Calculated properties

With r2SCAN+rVV10, we obtain for a surface Ru atom (bonded to 6 Al and 4 Ru, and to O and N of the adsorbate; 0.1 Å above the adsorbate-free surface's top heavy atom) beside intact adsorbed Co(CO)3(NO) on bare RuAl(110) surface (coverage 1.00 per nm²) (remark: at best metastable, as a reacted form is lower) a minimum Ru–Al bond length of 2.56 Å, a longest Ru–Al bond of 2.71 Å, a lower end of the Ru–Ru bond-length range of 2.90 Å, a maximum Ru–Ru bond length of 3.08 Å, a Ru–O(ads) bond length of 2.13 Å and a Ru–N(ads) bond length of 2.21 Å.